Computed values

Within DFT (r2SCAN), BaPd₃Au₂ in Cmmm (slab: large) (remark: +1.30 eV and +1.42 eV on other faces) is found to have an adsorption energy of H less that of S by r2SCAN of 1.64 eV.
SrCu₉Si₄ in I4/mcm was studied in DFT (r2SCAN), where its adsorption energy of H less that of S by r2SCAN equals 1.35 eV.
Within DFT (r2SCAN), NdCoSi2 in Cmcm is found to have an adsorption energy of H less that of S by r2SCAN of 1.73 eV.
Within DFT (r2SCAN), A15 Mo3Si in Pm-3n (remark: +2.39 eV on another face) is found to have an adsorption energy of H less that of S by r2SCAN of 1.77 eV.